La2Pd2Al3GaGe2 in C2 / r2SCAN meta-GGA / mass density 6.645 g/cm³ / mean NN distance 2.669 Å / unit cell dimension a 6.010 Å / lattice constant b 10.90 Å / cell length c 6.008 Å / cell angle beta (conventional cell) 92.76 °
intermetallic Au4CuGa(1 0 0) surface in Cmmm, d_slab = 8.3 Å / AM05 / density of states N(E) averaged over approximately EF ± 0.2 eV 0.296 states/eV per atom
L10 NbIr, Be substitutional on Ir, sublattice concentration 1/16 / r2SCAN-L / density of states N(E) averaged over approximately EF ± 0.4 eV 0.791 states/eV per atom
HfTe2 in C2/m / GAM / density of states N(E) averaged over approximately EF ± 0.4 eV 0.264 states/eV per atom